Computed values

At the PBEsol+SOC level, ErOCl (P4/nmm) (remark: doubtful: so small a gap may close between the k-points) shows a computed energy band gap of 0.02 eV.

According to LDA, SiCl₂F₃I (No. 64) has an effective mass of electrons of 1.31 mₑ.

According to r²SCAN, Ta₂Ti₃Zr₃N₂ (No. 69) has a lattice constant a of 8.178 Å, a cell length b of 8.748 Å, a lattice parameter c of 9.087 Å, a crystal density of 8.248 g/cm³ and a mean nearest-neighbour (NN) spacing of 2.309 Å.

At the r²SCAN level, W18O49 (P2/m) (+0.75% biaxial strain in the (001) plane) shows a maximum first-shell W–neighbour separation r_max of 2.115 Å and an out-of-plane strain normal to (001) of -0.498 %.

At the PBEsol level, GaAlIn₈As₁₀ (No. 8) (uniaxially strained by -2% along [010]) shows a strain energy of 2.405 meV/atom and an axial stress under uniaxial loading (tensile positive) of -1.468 GPa.

At the HSE06 level, Hg₂GeS₄ (No. 121) shows a computed energy band gap of 2.08 eV.

At the rev-vdW-DF2 level, ordered SnSe₀.₅Te₀.₅ (No. 31) (uniaxially strained by +1.6% along [100]) shows a hole effective mass mh* harmonically averaged over directions of 0.232 mₑ, a strain energy of 0.932 meV/atom and an axial stress under uniaxial loading (tensile positive) of 0.629 GPa.

According to r²SCAN, PdMn₂Cr (No. 225) (at the lattice parameters of CrMn₂Ni) (remark: doubtful) has a density of states within about 0.2 eV of the Fermi energy of 0.688 states/eV per atom, an average band velocity magnitude at EF of 4.259 10⁵ m/s, a spin polarization near EF of -8.98 %, a stiffness matrix element C11 of 180.4 GPa, a stiffness matrix element C12 of 200.7 GPa and a stiffness matrix element C44 of 120.0 GPa.

According to PBEsol, TiSSe (No. 24) (ε = +2% along [010], all other strain components zero) has a frequency of the lowest Γ-point optical mode (negative values denote imaginary frequencies) of 51.08 1/cm, an average ε∞ of 8.503 and a static refractive index n(0) averaged over directions of 2.916.

According to r²SCAN, Ba₂BO₃Br (No. 150) has a crystal density of 3.932 g/cm³, a mean nearest-neighbour (NN) spacing of 2.018 Å, a lattice constant a of 5.264 Å, a lattice parameter c of 7.276 Å and an average of the 3 shortest interatomic distances from the Ba site of 2.484 Å.

According to r²SCAN, ordered Mg₀.₅Cd₀.₅Se (No. 187) has a lattice constant a of 4.561 Å, a lattice parameter c of 5.823 Å, a crystal density of 4.665 g/cm³, a mean nearest-neighbour (NN) spacing of 2.633 Å and a minimum distance from Cd to any other atom of 2.633 Å.

According to MACE-MPA-0 (machine-learned potential), In₂Ga₃N₄Sb (No. 8) has a frequency of the lowest Γ-point optical mode (negative values denote imaginary frequencies) of 60.43 1/cm.

According to PBEsol, SnMnMg (No. 129) (ferromagnetic) has a net magnetization of 0.76 μB/atom.

At the BLYP level, NaBaTiBiO6 (F-43m) (+1% biaxial strain in the (001) plane) (remark: doubtful) shows an effective mass of electrons of 0.34 mₑ.

According to HSE06+D3, TiP₂O₆F₂ (No. 147) has a computed energy band gap of 4.69 eV.

According to HSE06, CrB (chromium monoboride) (No. 194) has a computed energy band gap of 0.00 eV. Measurements on CrB (orthorhombic, Bf type, Cmcm) find a band gap of 0 eV (metallic, no gap).

At the r²SCAN level, Ag₃NiBa₂Si₂ (No. 156) shows a density of states within about 0.2 eV of the Fermi energy of 0.421 states/eV per atom.

According to PET-MAD-S 1.6 (machine-learned potential), Mg₂Ge₂BiSb₃ (No. 5) has a ΔHf of -0.08 eV/atom.

At the HSE06 level, GaNaTe₂ (No. 115) (biaxially strained by -0.5% in the (001) plane) shows a volume of 34.1 Å³ per atom.

According to r²SCAN, ZnPtY₂ (No. 123) (at the lattice parameters of Y₂NiZn) has a stiffness matrix element C13 of 76.40 GPa, a stiffness matrix element C33 of 137.5 GPa, a stiffness matrix element C44 of 49.57 GPa, a Poisson's ratio (Voigt–Reuss–Hill average) of 0.310, a longitudinal sound velocity vl (polycrystalline) of 4.333 km/s and a polycrystalline transverse sound velocity of 2.274 km/s.

At the r2SCAN+D3(BJ) level, CaLuSi2 (Amm2) shows a density of states within about 0.2 eV of the Fermi energy of 0.476 states/eV per atom and an average band velocity magnitude at EF of 4.279 10⁵ m/s.

At the LDA level, CuSiS₂Se (No. 12) (+3.6% biaxial (001) strain at constant perpendicular cell length) shows a density of states within about 0.2 eV of the Fermi energy of 0.640 states/eV per atom.

According to r²SCAN, Hg₂PdK₂Cl₈ (No. 12) has a volume of 27.1 Å³ per atom.

According to r²SCAN, NbSrAsO₂ (No. 123) has a ΔHf of -2.07 eV/atom.

At the mBJ level, alpha-oxygen (under 4.5 GPa pressure) shows an effective mass of electrons of 2.01 mₑ.

According to MACE-MPA-0 (machine-learned potential), Pt₂W₂TiTa₃ (No. 107) has a frequency of the lowest Γ-point optical mode (negative values denote imaginary frequencies) of -69.24 1/cm.

At the r2SCAN+SOC level, Ti3MoAl2 (Cmmm) shows a volume of 16.0 Å³ per atom.

According to PBEsol, AgCo4 (I4/m) (+1.5% biaxial strain in the (001) plane) has a net magnetization of 1.31 μB/atom.

According to GFN1-xTB (tight binding), Pb₂Te₃ (No. 15) (remark: doubtful: it relaxed to a cell whose proportions differ from the given one's by over 8%) has a frequency of the lowest Γ-point optical mode (negative values denote imaginary frequencies) of 17.66 1/cm.

At the EAM (force field) level, PtCu₄Ag₂ (No. 44) (uniaxially strained by +3.6% along [100]) (remark: doubtful: it relaxed to a cell whose proportions differ from the given one's by over 8%) shows a volume of 14.0 Å³ per atom.

At the rigid-ion Morse (force field) level, Sc₂Sr₂O₅ (No. 123) (biaxially strained by -0.75% in the (100) plane) shows a strain energy of 0.793 meV/atom and a mean in-plane stress σ∥ (positive = tensile) of -1.180 GPa.

According to PET-MAD-S 1.6 (machine-learned potential), Ga₂HfF₈ (No. 12) (remark: without LO-TO splitting) has a highest optical phonon frequency at Γ of 645 1/cm.